First-principles data

homogeneous gas-phase protolytic reaction between InCl2F and HF producing InClF2 and HCl by PBE0-D3(BJ)//ωB97X-D3(BJ) => reaction enthalpy at 298 K 61.1 kJ/mol
gaseous NbPhF4, name: tetrafluoro(phenyl)niobium by ωB97M-V//ωB97X-D3(BJ) => C 2p share of the orbital emptied by vertical ionization 98 %, root-mean-square radius of the orbital emptied by vertical ionization 1.8 Å
ScCl3/ScSi(010) (Sc/Si-terminated, axis convention c < a < b) by r²SCAN+rVV10//rev-vdW-DF2 (remark: the same calculation in rev-vdW-DF2 missed its lab check) => adsorption energy (negative if bound) -4.23 eV, formation energy (against Sc(s), HCl(g) and H2(g)) -8.76 eV
near-interface V_Ga at SiO2/GaN(1-100), 6.2 Å into the GaN from interface 2, at a site bonded to 4 N, Fermi level at the VBM of GaN, against α-Ga by r2SCAN (remark: one site in one model; the defect moves or rebonds away from this site; not checked against measurements) => formation energy (charge +3) 7.22 eV, formation energy (charge +2) 7.27 eV
amorphous mixed oxide of indium, gallium and zinc in the atomic proportions 2:3:1, O atom (of a hydroxyl; neighbours Zn at 1.97 Å (which has 4 O), In at 2.14 Å (5 O), In at 2.55 Å (6 O); H at 0.974 Å; 0.97 Å from the defect) at interstitial H (charge +1; as a hydroxyl; nearest metals Zn at 2.3 Å, Ga at 2.6 Å, In at 2.6 Å, In at 2.7 Å and Ga at 2.9 Å) by LAK with a full core hole on r²SCAN geometries (remark: such values missed their lab check; a learned potential made the glass) => shift of the onset of the O K-edge absorption (relative to the same atom without the defect) 2.67 eV, shift of the centroid of the O K-edge absorption (relative to the same atom without the defect) 1.16 eV
hydroxylated wurtzite ZnO(0001) with 5.6 bridging OH/nm², reaction O-GaEt2* + H2O → O-GaEt(OH)* + C2H6 (co-reactant's ligand exchange; following O-H* + GaEt3 → O-GaEt2* + C2H6; the grafted Ga is bonded to one O and one OH of the surface), 1.08 nm² cell by RPBE//r²SCAN+rVV10 (remark: r2SCAN+rVV10 missed its lab check on barriers; a higher saddle may lie on the way; the barrier may be largely the molecule's release from another site; the polar slab has an unscreened field; the saddle covers only a later part of the step; the saddle covers only part of the step) => reverse barrier (from the adsorbed products) 1.66 eV
surface reaction Ta(CH3)2(NH)Cl2* → Ta(CH3)(NH)Cl2* + CH3* on the N termination of ε-phase TaN(10-11) by optB88-vdW//rev-vdW-DF2 (remark: this method puts whole depositions too far uphill) => reaction energy (each species adsorbed separately) -1.25 eV
fluorinated monoclinic HfO2(001), with 7.6 bridging F per nm², then modified (added HF: 0.9 per nm²), recoil ejection of HfF from the surface, kick along the outward normal to the group HfF as a whole, which has 4 Hf-O and 2 Hf-F bonds to the surface and whose Hf lies 1.74 Å below the highest atom, 1.06 nm² cell at 0 K by r²SCAN molecular dynamics (remark: not checked against measurements; may be off, as the trajectory didn't conserve energy well; it passes close to another atom; the threshold for a recoil of one of its atoms alone could be quite different) => threshold recoil energy (at which the Hf leaves as HfF3(OH)) 13.8 eV
the transition state of the gas-phase ligand exchange WCl6 + Al(N(CH3)2)3 → W(N(CH3)2)Cl5 + Al(N(CH3)2)2Cl, singlet path, step 1 of 2 by ωB97X-V => Al-Cl distance (bond that the reaction forms) 2.54 Å, Al-Cl Mayer bond order (bond that the reaction forms) 0.33
wurtzite AlN (P63mc), C on N's site next to a vacancy of Al, net spin 0 μB at charge +2 and 1 μB at charge +1 by HSE06 (remark: it has rearranged away from the named sites; the same atoms are lower as another defect; one charge is never the lowest (negative U); an unsure charge correction; such values missed their lab check) => emission width at 0 K (electron capture at charge +2) 0.59 eV, emission width at 0 K (hole capture at charge +1) 0.62 eV
HfZrO4 (Pc), Al on Zr's site next to interstitial H, net spin 1 μB at charge -1 and 0 μB at charge -2, in a metastable form at charge -2 by HSE06 (remark: one charge is never the lowest (negative U); the host also self-traps holes; such energies were too low in their lab check) => vertical emission energy if radiative (hole capture at charge -2) 4.56 eV
aqueous cleavage of the Si-Sb bond of SiH2(OH)-SbH2 (a cluster model of antimony-doped silicon) by acid hydrolysis with H3O⁺, 3 further explicit waters, etchant at 1 mol/L, associative path by ωB97M-V/SMD//B3LYP-D4 (remark: this method missed its lab check; probably too high, as the hydronium must stay beside the bond) => Gibbs energy barrier at 25 °C (largest rise from the reactants or any minimum reached first) 110.7 kJ/mol, log10 of the Eyring rate per bond in s⁻¹ (25 °C, 1 mol/L of etchant) -6.6, log10 of the second-order Eyring rate constant per bond in L mol⁻¹ s⁻¹ (25 °C, dilute limit) -6.6